DFT results

* Ruddlesden-Popper phase Sr₅Ti₄O₁₃, (001) film at +0.5% biaxial strain, space group Cc, the ideal Ruddlesden-Popper cell's axes a ≤ b: PBEsol (remark: not checked against measurements; functionals disagree on whether it's polar; the cell is polar, so this may be a frozen ferroelectric's response) ionic polarization from formal charges 7.4 μC/cm²
* Ti-site-substituted SrTiO₃ in the perovskite structure (1 Hf per 4 f.u.), P1 phase under (111) epitaxial strain of -2%, referred to pseudocubic axes a ≤ b ≤ c: r2SCAN+rVV10 (remark: not checked against measurements; for one orientation of the dopants; the cell is polar, so this may be a frozen ferroelectric's response; omits the quantum motion that keeps real SrTiO3 non-polar; includes local shifts around the defects) ionic polarization from formal charges 6.2 μC/cm²
* oxygen-deficient Pb-doped rutile TiO₂ (2 Ti-site Pb and 2 O vacancies in 8 f.u.), lowest-energy configuration found, relaxed to zero stress, space group Cm, parent rutile axes with a ≤ b: PBEsol (remark: not checked against measurements; the rutile cell is probably only metastable; the rutile cell is partly reconstructed; the cell is polar, so this may be a frozen ferroelectric's response; undoped rutile TiO2 comes out much too soft; includes local shifts around the defects) ionic polarization from formal charges 40.6 μC/cm²
* TiO₂/HfO₂ superlattice (anatase structure, (001) orientation), 3 and 1 cation planes in turn, stress-free, space group C2, the ideal anatase cell's axes a ≤ b: PBEsol (remark: not checked against measurements; functionals disagree on whether it's polar; the cell is polar, so this may be a frozen ferroelectric's response) ionic polarization from formal charges 3.7 μC/cm²
* rutile cell of 16 TiO₂ formula units with substitution of 1 Ta for Ti and 1 N for O, lowest-energy configuration found, relaxed to zero stress, space group Cm, parent rutile axes with a ≤ b: PBEsol (remark: not checked against measurements; functionals disagree on how polar it is; the cell is polar, so this may be a frozen ferroelectric's response; undoped rutile TiO2 comes out much too soft; includes local shifts around the defects) ionic polarization from formal charges 6.6 μC/cm²
* Ca-alloyed RP Sr₃Ti₂O₇ (2 Sr → Ca per 2 f.u.), lowest arrangement found, stress-free, space group Cc, the ideal Ruddlesden-Popper cell's axes a ≤ b: PBEsol (remark: not checked against measurements; the cell is polar, so this may be a frozen ferroelectric's response; includes local shifts around the defects) ionic polarization from formal charges 10.5 μC/cm²
* rutile TiO2 with 2 Sb for Ti and 2 N for O in 8 formula units, lowest arrangement found, stress-free, space group Cm, the ideal rutile cell's axes a ≤ b: PBEsol (remark: not checked against measurements; functionals disagree on whether it's polar; the cell is polar, so this may be a frozen ferroelectric's response; undoped rutile TiO2 comes out much too soft; includes local shifts around the defects) ionic polarization from formal charges 9.3 μC/cm²
* Sr-site-substituted SrTiO₃ in the perovskite structure (1 Ba per 4 f.u.), (111) film clamped to the lattice of SrRuO3, space group Pm, pseudocubic axes a ≤ b ≤ c: PBEsol (remark: not checked against measurements; functionals disagree on how polar it is; for one orientation of the dopants; the cell is polar, so this may be a frozen ferroelectric's response; omits the quantum motion that keeps real SrTiO3 non-polar; includes local shifts around the defects) ionic polarization from formal charges 15.4 μC/cm²